Simulation summary

Ca₃Ag₂Sn (P4/mmm)
functional: DFT-LDA
volume: 23.8 Å³ per atom

Au₄Ag₄Ge (I4/mmm)
functional: HSE12s
theoretical band gap: 0.00 eV

RuNiF₆ (R-3)
functional: r²SCAN
volume: 12.0 Å³ per atom

C₂H₆Hg₂O₆S₂ (C2/c), at 6 GPa
functional: r2SCAN+D3(BJ)
remark: without LO-TO splitting
top optical phonon: 3212 cm⁻¹

Co₂NiRuAl₄ (Pmm2)
functional: MACE-MPA-0 (machine-learned potential)
energy of formation: -0.65 eV per atom

silver aluminium oxide (P6₃/mmc), -1.2% biaxial strain in the (11-20) plane
functional: HSE
lattice constant a: 2.867 Å
lattice constant c: 12.07 Å
density: 6.391 g/cm³
mean distance to the nearest neighbour: 1.942 Å
shortest distance from Al to its first shell of neighbours: 1.897 Å
longest distance from Al to its first shell of neighbours: 1.919 Å
measured: unstrained AgAlO2 (2H, P63/mmc): a = 2.896, c = 12.219 Å (single crystal, X-ray diffraction)

Hf₂W₂C₃ (C2/m)
functional: r²SCAN
energy of formation: -0.65 eV per atom

In₄BAs₃Sb₂ (R3m), +1.5% biaxial strain in the (11-20) plane
functional: BEEF-vdW
energy relative to the unstrained cell: 3.546 meV/atom
mean in-plane stress, positive in tension: 1.316 GPa

M-diniobium pentoxide
functional: HSE
mean electron mass: 0.51 electron masses
measured: Nb2O5 (phase not stated): electron mass 3 m_e (density-of-states)

BaSrZr₂O₆ (Amm2), -1% biaxial strain in the (100) plane
functional: SevenNet-0+D3(BJ) (machine-learned potential)
energy relative to the unstrained cell: 3.181 meV/atom
mean in-plane stress, positive in tension: -3.521 GPa

W3VS8 (P-6m2)
functional: PBEsol+DMFT
theoretical band gap: 0.00 eV

Zr2SeS (P-3m1)
functional: r²SCAN
density of states within about 0.4 eV of the Fermi level: 0.395 states/eV per atom